Computed values

Crystal	Symmetry	Case	Theory	Remark	Result
BaSr2CaSe4	P2/m	at 300 K	r2SCAN+rVV10	-	wavenumber below which modes carry 50% of the heat in a polycrystal with 100 nm grains 63 cm-1; wavenumber below which modes carry 90% of the heat in a polycrystal with 100 nm grains 113 cm-1
As$_{2}$Se$_{2}$S	C2/m, no. 12	-	r2SCAN+rVV10	-	mean on-site interatomic force constant (IFC) for As 119 N/m; mean on-site interatomic force constant (IFC) for Se 97 N/m; mean on-site interatomic force constant (IFC) for S 102 N/m
CaCu$_{2}$O$_{4}$	I4$_{1}$/a, no. 88	at 600 K	r²SCAN	-	lattice thermal conductivity κ$_{L}$ of an individual 100 nm crystallite along the a axis 5.1 W/(m K); intragrain lattice thermal conductivity along b for a grain size of 100 nm 5.1 W/(m K); phonon thermal conductivity in the c direction inside one 100 nm grain 6.9 W/(m K)
Sr$_{2}$YNbO$_{6}$	C2/m, no. 12	-	r²SCAN	has imaginary modes	frequency of the most unstable phonon mode -74 cm-1; phonon cut-off frequency ν$_{max}$ 795 cm-1
BeCr2O4	Pnma	at 300 K	r2SCAN+U	-	wavenumber below which modes carry 50% of the heat in a polycrystal with 100 nm grains 157 cm-1; wavenumber below which modes carry 90% of the heat in a polycrystal with 100 nm grains 288 cm-1
GeSe$_{2}$	Ibam, no. 72	-	r2SCAN+rVV10 and r2SCAN	-	ν of the strongest IR band 243 cm-1; integrated intensity of the strongest infrared absorption band 397 km/mol; total IR intensity 495 km/mol; highest polar LO phonon frequency 315 cm-1
AgMoO3F	P21/m	holes	HSE06 + SOC	-	S (300 K, doping 1e+18 cm⁻³) 754 uV/K; S (300 K, doping 1e+19 cm⁻³) 556 uV/K; S (300 K, doping 1e+20 cm⁻³) 358 uV/K; S (300 K, doping 1e+21 cm⁻³) 172 uV/K
CaAu2SnS4	I222	holes	r2SCAN + SOC	-	S (900 K, doping 1e+18 cm⁻³) 605 uV/K; S (900 K, doping 1e+19 cm⁻³) 408 uV/K; S (900 K, doping 1e+20 cm⁻³) 217 uV/K; S (900 K, doping 1e+21 cm⁻³) 77 uV/K